Simulation summary

Compound	Case	Method	Remark	Result
wurtzite-type CoO(0001) surface with a bridging OH coverage of 5.7 nm⁻² (model of the native oxide of Co)	reaction Ru(EtCp)2 → C14H17Ru* + H* (by C-H scission; Ru(EtCp)2 = bis(ethylcyclopentadienyl)ruthenium) at a full inhibitor layer of acetic acid (bound by AcOH + OH* → C2H3O2* + H2O; 5.7 per nm²), surface cell area 1.40 nm²	HSE06-D3(BJ)//r2SCAN+rVV10	not checked against measurements; a higher saddle may lie on the way	energy of the transition state with respect to the separated reactants 2.29 eV; E_a from the adsorbed state 2.93 eV; ΔE_TS, inhibited minus uninhibited surface, each at its best site 2.15 eV
SiN:H (amorphous, H content 20 at.%, model Si44N62H26)	reaction Si-H + H2O → Si-OH + H2 of one molecule with one Si-H bond, lowest among the bonds of this kind examined	PBE0-D3(BJ) on r2SCAN+rVV10 geometries	barely checked against measurements; the glass is a bond-switching model; probably about 0.2 eV too low, to judge by coupled cluster on molecules	transition-state energy relative to the gas-phase molecule and pristine glass 0.70 eV
amorphous Sc2O3 network	one H2O molecule, lowest-energy interstitial site of one cell, centre 2.3 Å from the nearest pristine host atom, shortest contact with the host H···O 1.46 Å	r2SCAN+rVV10	not checked against measurements; a learned potential made the glass; for the intact gas, which may also react with the glass	incorporation energy E_inc (free-gas reference, negative means bound) -0.75 eV; vibrational zero-point contribution to the solution energy E_sol 0.08 eV
gaseous GaCl2(dmp)	name: dichloro(3-dimethylaminopropyl)gallium	ωB97X-D3(BJ)	-	zero-point energy 4.725 eV
gas-phase reaction [BEtCl2]2 → 2 BEtCl2	-	CCSD(T)//PBE0-D3(BJ)	not checked against measurements; the dimer is a loose pair	ΔH_298K of dissociation 15.1 kJ/mol
Σ49 (853)[-111] symmetric tilt grain boundary in fcc Rh	-	PBEsol + Landauer transport	the same calculation in r2SCAN missed its lab check	specific resistance 0.476 fΩ m²; mean electron reflectivity 52.2 %; specific Landauer conductance (per unit area) 1.097 ×10¹⁵ S/m²
monoclinic gallium oxide	Ti_Ga-C_O, most stable geometry for each charge state	r2SCAN	the pair may not be bound; not checked against measurements	minimum eigenvalue of the elastic dipole tensor P(q = +3), electron chemical potential at the VBM (positive for a defect that expands the host) 0.0 eV; median eigenvalue of P_ij for q = +3 and E_F = E_v (positive = lattice expansion) 11.5 eV; largest elastic dipole eigenvalue at charge +3, Fermi energy at the valence-band maximum (positive if the lattice expands) 19.0 eV
β-Si3N4(0001) terminated by 6.0 OH and 6.0 NH per nm², after substitution of 2.0 OH per nm² by F	reaction OH(surface) + HF(g) → F(surface) + H2O(g), 1.50 nm² supercell	RPBE//r2SCAN+rVV10	not checked against measurements; the starting surface has a lower form	mean energy of reaction for building up this coverage from zero -0.48 eV; mean reaction energy between 0.7 nm⁻² and this coverage -0.50 eV